Simulation summary

Hf₃O in R3̄c, rhombohedral / Ziman's formula (on r2SCAN's electron-phonon coupling, with PBEsol's spin-orbit correction) / temperature coefficient of the phonon-limited resistivity at 300 K (r2SCAN, with any spin-orbit correction) 0.365 % per K
ThNiSi₂ in Cmcm, orthorhombic / Ziman's formula (on r2SCAN's electron-phonon coupling, with PBEsol's spin-orbit correction) / temperature coefficient of the phonon-limited resistivity at 300 K (r2SCAN, with any spin-orbit correction) 0.385 % per K
Hf2Ag in I4/mmm / Ziman's formula (on r2SCAN's electron-phonon coupling, with PBEsol's spin-orbit correction) / temperature coefficient of the phonon-limited resistivity at 300 K (r2SCAN, with any spin-orbit correction) 0.347 % per K
Ti2Ta3Mo4 in P-3m1 / Ziman's formula (on r2SCAN's electron-phonon coupling, with PBEsol's spin-orbit correction) / temperature coefficient of the phonon-limited resistivity at 300 K (r2SCAN, with any spin-orbit correction) 0.368 % per K
MgAg₆Sn in Pmm2, orthorhombic, spin-orbit: if heavy / Ziman's formula (on r2SCAN's electron-phonon coupling, with PBEsol's spin-orbit correction) / temperature coefficient of the phonon-limited resistivity at 300 K (r2SCAN, with any spin-orbit correction) 0.345 % per K
Lu₂ZnN in Cmcm, orthorhombic / Ziman's formula (on r2SCAN's electron-phonon coupling, with PBEsol's spin-orbit correction) / temperature coefficient of the phonon-limited resistivity at 300 K (r2SCAN, with any spin-orbit correction) 0.378 % per K
NaPtGe₃ in I4mm, tetragonal / Ziman's formula (on r2SCAN's electron-phonon coupling, with PBEsol's spin-orbit correction) / temperature coefficient of the phonon-limited resistivity at 300 K (r2SCAN, with any spin-orbit correction) 0.347 % per K
LaIrPO in P4/nmm / Ziman's formula (on r2SCAN's electron-phonon coupling, with PBEsol's spin-orbit correction) / temperature coefficient of the phonon-limited resistivity at 300 K (r2SCAN, with any spin-orbit correction) 0.384 % per K